harmonic transition-state theory on RPBE//rev-vdW-DF2 predicts that the dissociation of adsorbed CH₃CH(CH₃)OH into adsorbed CH₃CH(CH₂)OH and H on Br-precovered Mo(110) (5.3 Br atoms per nm²) (lateral cell area: 1.12 nm²) (remark: the layer rearranges into a higher form than its reference, and a lower one may exist; may be too fast, as any rise to the separated fragments isn't counted; the reactant is unbound in this method, so this means little) has a log10 of the forward rate constant in s⁻¹ (200 °C) of 1.5, a log10 of the forward rate constant in s⁻¹ (300 °C) of 3.5 and a log10 of the forward rate constant in s⁻¹ (400 °C) of 4.8.
G0W0@ωB97X-D3(BJ)//ωB97X-D3(BJ) gives gaseous Co(CO)(NO)(PF3) (name: carbonyl(nitrosyl)(trifluorophosphine)cobalt) (remark: not checked against measurements; spin-contaminated) a binding energy of occupied level 19 (counted from the highest, with levels of like energy grouped) of 17.7 eV, a binding energy of occupied level 20 (counted from the highest, with levels of like energy grouped) of 18.9 eV, a binding energy of occupied level 21 (counted from the highest, with levels of like energy grouped) of 19.6 eV, a binding energy of occupied level 22 (counted from the highest, with levels of like energy grouped) of 19.7 eV, a binding energy of occupied level 23 (counted from the highest, with levels of like energy grouped) of 20.7 eV and a binding energy of occupied level 24 (counted from the highest, with levels of like energy grouped) of 22.5 eV.
HSE06 predicts that the vacancy–S complex (V_C–S_C) in 4H-silicon carbide (P6₃mc, no. 186) (lowest formation energy configuration for each q) (remark: a charge isn't stable at this strain; not checked against measurements) has a transition level above the valence band top at +2% biaxial strain in the (001) plane (+2/+1) of 1.684 eV.
r2SCAN ΔSCF gives an O atom (neighbours Ga at 1.84 Å (which has 4 O), In at 2.12 Å (5 O), In at 2.16 Å (5 O); 3.27 Å from the defect) at an O vacancy with one H 3.4 Å away (charge -1; as H on metal; the missing O was bonded to 3 In and 1 Ga; the metals nearest to the vacant site are Ga at 1.5 Å, Zn at 1.9 Å, Ga at 2.2 Å, Zn at 3.2 Å and Ga at 3.3 Å) in non-crystalline InGaZnO₄ (remark: not checked against measurements; a learned potential made the glass; metals trap two of the electrons, and in HSE06 such forms are almost never as stable as charge +1; without the cell's charged background, about 0.2 eV higher per unit of positive charge) a core-level O 1s binding-energy shift (relative to its element's mean in the defect-free film) of -0.08 eV.
r2SCAN molecular dynamics gives the recoil ejection of F from the surface of initially bare TiN(100), then modified (N replaced by 3 F: 2.8 per nm²) (kick along the outward normal to the F atom, which has 4 F-Ti bonds to the surface and lies 2.13 Å below the highest atom, 0.71 nm² cell at 0 K, one trajectory after a recoil of 7.93 eV) (remark: the fragment may still share charge with the slab where its flight was stopped) a greatest force pulling the F back of 2.72 eV/Å, a rise of the F at the greatest force of 1.43 Å, an angle of its flight from the normal (as the F comes clear) of 26 degrees, a kinetic energy of its lateral motion (as the F comes clear) of 0.43 eV, a kinetic energy of the slab (as the F comes clear) of 0.32 eV and a largest displacement in the slab (as the F comes clear) of 0.27 Å.
HSE06//r2SCAN+rVV10 predicts that the removal of one surface atom as H2O(g) on rearranged bare monoclinic ZrO₂(001) after adsorption of 16.8 HF/nm² (A = 1.07 nm² per surface cell) (remark: not checked against measurements; a rebuilt layer, which a real surface needn't reach; an upper bound) has a removal energy (at the easiest site found, with any ligands taken from the surface) of 0.87 eV.
r2SCAN gives N on P's site next to O on P's site in zinc-blende GaP (F-43m) (charge -1, C1 symmetry, local vibrational mode: the 4th highest of 5) (remark: the cell may be too small) a harmonic wavenumber of 451 cm-1, a harmonic wavenumber (¹⁸O in place of ¹⁶O at the defect's O) of 450 cm-1 and a harmonic wavenumber (¹⁵N in place of ¹⁴N at the defect's N) of 439 cm-1.
r2SCAN predicts that Pd at an interstitial site in corundum-type gallium(III) oxide (remark: the spin is unsure; a lower state may be missing) has a local moment on the Pd atom (charge +2, in its PAW sphere) of 1.20 μB and a local moment on the Pd atom (charge +1, in its PAW sphere) of 0.70 μB.
HSE06 on r2SCAN geometries predicts that an O atom (bonded to 3 Ga; 2.87 Å from the defect) at an O vacancy (charge +2; the missing O was bonded to 3 Ga; nearest metals Ga at 2.0 Å, Ga at 2.0 Å, Ga at 2.3 Å, Ga at 2.8 Å and Ga at 3.0 Å) in a-In-Ga-O (cation ratio In:Ga = 1:5) (remark: such values missed their lab check; a learned potential made the glass) has a quadrupole coupling C_Q of ¹⁷O of 5.51 MHz.
r2SCAN gives the W_Ru-O_i pair in ruthenium (P6₃/mmc, no. 194) (96-atom host supercell, defects separated by 1.92 Å, no host atom adjacent to both, 3 ruthenium atoms next to the oxygen) (remark: not checked against measurements; the interaction reaches far, so further shells and periodic images may matter) a binding energy (positive if they attract) of 0.378 eV.
rev-vdW-DF2 on r2SCAN+rVV10 geometries gives the reaction Sn-O + H2 → Sn-H + H-O of one molecule with one Sn-O bond in glassy ZnSnO₃ (for cleavage of one 1.96 Å bond chosen for its low final-state energy, with attack on Sn bound to 5 O and the leaving O bridging 1 Sn and 2 Zn at 110° and 112° to the cleaved bond) (remark: the same calculation in r2SCAN+rVV10 missed its lab check on reaction energies; a learned potential made the glass; other bonds change too; the search is unsure in glasses with a metal; reducing the cations instead may be far more favourable; the attacked bond doesn't fully break) a reaction energy (from the free gas and the empty glass, negative if favourable) of 0.14 eV.
LAK on r2SCAN geometries predicts that Zr-doped InGaZnO₄ (R3m, 4% of Zn sites, 4.9×10²⁰ cm⁻³) (host crystal with unmixed Ga and Zn layers at its undoped r2SCAN lattice constants, regularly spaced neutral dopants, without spin-orbit effects) (remark: not checked against measurements) has a mean energy of the Zr d level in the conduction band (above the valence band edge) of 4.69 eV, a bottom of the Zr d level in the conduction band (above the valence band edge) of 4.58 eV, a top of the Zr d level in the conduction band (above the valence band edge) of 4.76 eV, a filling of the Zr d level in the conduction band of 0.0 % and a share on Zr of the Zr d level in the conduction band of 57 %.
HSE06-D3(BJ)//r2SCAN+rVV10 predicts that the reaction InMe3 → InMe2* + Me* (dissociative adsorption) on clean monoclinic WO₃(001) (lateral cell area of 1.08 nm²) (remark: not checked against measurements) has a reaction energy (from the separated reactants to the product) of -0.36 eV.
r2SCAN predicts that an O atom (bonded to 2 Ga and 1 Zn; 4.00 Å from the defect) at interstitial H (charge +1; as a hydroxyl; nearest metals Ga at 2.4 Å, Zn at 2.7 Å, Ga at 2.8 Å, Zn at 2.8 Å and Ga at 3.4 Å) in amorphous Ga-Zn oxide (Ga:Zn = 1:1) (remark: such values missed their lab check; a learned potential made the glass) has a quadrupole coupling C_Q of ¹⁷O of 5.53 MHz and a field-gradient asymmetry η of 0.37.
PBEsol predicts that the band of the O-H stretch of weakly hydrogen-bonded OH bonded to two Al (the higher in wavenumber of 2 such; one mode per cell) at the reacting site before the step O-SiMe3* + ZnEt2 → O-ZnEt* + SiMe3Et (earlier: SiMe3(NMe2) binds at O-H and loses NMe2 as HNMe2) on hydroxylated α-Al₂O₃(0001) with a bridging OH density of 15.3 nm⁻² (A_cell = 1.4 nm²) (remark: not checked against measurements) has an infrared intensity (per cell, field normal to the surface) of 61 km/mol.
r2SCAN+rVV10 on rescaled rev-vdW-DF2 geometries gives Ru_Al in RuAl(110) (Al/Ru termination, site depth 2.1 Å) (remark: the same calculation in rev-vdW-DF2 missed its lab check on pure metals; the slab may have a lower magnetic state; magnetic, but relaxed without spin) a substitution energy (Ru taken from solid Ru, Al returned to solid Al) of 2.37 eV.